DFT results

crystal	space group	system	theory	remark	result
tetragonal HfSiO4	I4_1/amd, No. 141	N_O, total spin moment of 1 μB in the +4 charge state and 2 μB in the +3 charge state	DD-r2SCAN	it has rearranged away from the named sites; the same atoms are lower as another defect; one charge is never the lowest (negative U); the spin is unsure; such values missed their lab check	vertical emission energy if radiative (electron capture at charge +4) 4.58 eV; vertical photoionization energy (hole release from charge +4) 4.01 eV
SiH3Cl* → SiH3* + Cl* on the Si-terminated NbSi2(10-12) surface with 7.8 CH3/nm² preadsorbed	-	periodic surface cell of 1.53 square nanometres	harmonic transition-state theory on optB88-vdW//rev-vdW-DF2	the same calculation in rev-vdW-DF2 missed its lab check on clean surfaces' barriers; the barrier may be too high, as the path starts above the reactants' lowest state; the surface itself rearranges; the layer rearranges into a higher form than its reference, and a lower one may exist; may include a further rebuilding of the surface; the barrier may be too low, as DFT didn't follow the whole path	log10 of the reaction probability per collision from the gas (300 °C, if the layer doesn't block it) -10.1
AlN(0001), with three F for every four top Al atoms	-	N atom (bonded to 2 C and Hf, and to Al of the surface; one of 2 alike) of intact adsorbed Hf(NMe2)4, coverage 1.00 per nm²	r2SCAN ΔSCF on r2SCAN+rVV10 geometries	its lab check passed, but had no case like this; the slab has an unscreened polarization field; partly dissociated, with a bond stretched by over 18%; a bond of the surface opens	final-state (screening) part of the N 1s shift (relative to the substrate's own line) 0.31 eV
tetragonal ordered Mg0.5Zn0.5Se	P-4m2, No. 115	Fe_i, alloy with ordered site occupancies	DFT-HSE06	a lower state may be missing; less sure for a partly filled d or f shell; the host's gap may be too narrow; this method missed its lab check	transition level above valence band (+2/+1) 1.39 eV; transition level below conduction band (+2/+1) 1.55 eV
antiferrodistortive SrTiO3	-	Au_Ti, charge 0, spin 1/2, about C1 symmetry, nucleus: Sr with 12 O at 2.62 to 2.97 Å, 3.38 Å from the atom with the most spin	PBEsol on HSE06 geometries	this charge is never the stable one; some of the distortion may be the host's own; the isotropic part lacks core polarization	isotropic ⁸⁷Sr hyperfine coupling a 0.71 MHz; axial ⁸⁷Sr hyperfine coupling b (A∥ = a + 2b) -0.03 MHz
rock salt-type ZnO:Na,Y (8.33% Na, 8.33% Y, relative to all cations)	-	0 GPa, Zn40Na4Y4O48 quasirandom supercell, single configuration	r2SCAN+rVV10	-	volume per cation site 20.34 Å³
4H-SiC(0001), with one H on each top Si atom	-	etch step (*C)SiH3 + *Si-H → *C-*Si + SiH4(g), where the two that stay were already bonded before the step (SiH4 leaving, with a neighbour's H; once the site has reacted with 2 H2), 0.98 nm² cell	rev-vdW-DF2//r2SCAN+rVV10	r2SCAN+rVV10 missed its lab check on desorption; may include the relief of strain in an etched pit; on the hexagonally stacked one of this polytype's two terraces	reaction energy (to the separated products) 1.11 eV
amorphous InGaZnO4 cooled from the melt at 3 K/ps	-	O atom (bonded to 2 In and 1 Zn; 1.56 Å from the defect) at an O vacancy holding two H (charge +2; as one H on metal and a hydroxyl; the missing O was bonded to 2 In and 2 Zn; nearest metals In at 2.1 Å, In at 2.1 Å, Zn at 2.2 Å, Zn at 2.5 Å and Ga at 3.4 Å)	HSE06 on r2SCAN geometries	such values missed their lab check; a learned potential made the glass	quadrupole coupling C_Q of ¹⁷O 4.21 MHz
gas-phase reaction In(C5Me5) → In + C5Me5	-	-	a collision-limit estimate on PBE0-D3(BJ)	not checked against measurements; spin-orbit coupling is treated only roughly	log10 of an upper bound on the high-pressure rate constant in s⁻¹ (200 °C) -12.3; log10 of an upper bound on the high-pressure rate constant in s⁻¹ (300 °C) -7.2; log10 of an upper bound on the high-pressure rate constant in s⁻¹ (400 °C) -3.7
(100) facet of LiF	-	ligand transfer F* + SiCl4 → Cl* + SiFCl3, which hands Cl to a top Li atom (originally bonded to 5 F), in-plane supercell area: 1.18 nm2	r2SCAN+rVV10	this method missed its lab check on barriers; a higher saddle may lie on the way; a lower path may exist; the saddle covers only a later part of the step	activation barrier (from the adsorbed state) 0.98 eV; transition-state energy (relative to the separated reactants) 0.57 eV; overall barrier (largest rise from any state to a later one, desorption included) 0.98 eV
HCOOH* → COOH* + H* on Rh(111) precovered with 9.9 F/nm²	-	periodic surface cell of 1.01 square nanometres	r2SCAN+rVV10//rev-vdW-DF2	the same calculation in rev-vdW-DF2 missed its lab check on clean surfaces' barriers; the barrier may be too high, as the path starts above the reactants' lowest state; the slab's lower magnetic state isn't used; the clean surface's value is doubtful	energy of the transition state less that on the clean surface, both relative to the gas -0.06 eV
rocksalt MgO	-	Ga_Mg-Ga_Mg complex, charge +1, spin 1/2, about C2v symmetry, nucleus: O with 5 Mg at 2.08 to 2.12 Å and 1 Ga at 2.16 Å, 2.16 Å from the atom with the most spin, mean of 2 alike	DFT-HSE06	this charge is never the stable one	isotropic ¹⁷O hyperfine coupling a -124 MHz; axial ¹⁷O hyperfine coupling b (A∥ = a + 2b) -10.7 MHz; quadrupole coupling eQVzz/h of ¹⁷O -1.28 MHz; field-gradient asymmetry η 0.01; net spin on the atom (in its Voronoi cell) 0.075 electrons; net s spin on the atom (in its PAW sphere) 0.013 electrons
the gas-phase dissociative ionization e⁻ + Sn(hmds)(OH) → Sn(hmds)⁺ + OH + 2 e⁻	-	hmds: bis(trimethylsilyl)amido	PBE0-D3(BJ)//ωB97X-D3(BJ)	not checked against measurements	thermochemical threshold energy at 0 K 9.56 eV
Al2SbAs	P-4m2	Ti on Al's site, an ordered alloy	DFT-HSE06	this method missed its lab check on levels	zero phonon line (electron capture at charge +1) 1.10 eV; relaxation energy (electron capture at charge +1) 0.14 eV; mean phonon energy (electron capture at charge +1) 33 meV; lower bound on the Huang Rhys factor (electron capture at charge +1) 4.3; classical barrier to nonradiative capture (electron capture at charge +1) 1.59 eV; emission peak if radiative (electron capture at charge +1) 0.95 eV
Mn(H2PO4)(H2O)5²⁺ (aq)	-	octahedral, quintet, ligand bound by 1 phosphoryl O, protonated at phosphoryl O ×2; ligand, in any protonation state: phosphate	B3LYP-D4/C-PCM with no outer waters	-	highest harmonic wavenumber 3820 cm-1
amorphous GeSe network	-	reaction Ge-Ge + CH3OH → Ge-OCH3 + H-Ge of one molecule with one Ge-Ge bond, at one 2.55 Å bond selected for low transition-state energy, attacked Ge coordinated by 1 Se and 3 Ge, leaving Ge by 3 Se and 1 Ge, its other bonds at 110°, 110° and 127° to the breaking bond	r2SCAN+rVV10	this method missed its lab check on reaction energies; a learned potential made the glass; other bonds change too	free energy of reaction (each gas at 1 bar, 25 °C) 1.38 eV; free energy of reaction (each gas at 1 bar, 400 °C) 2.09 eV; free energy of reaction (each gas at 1 bar, 900 °C) 2.98 eV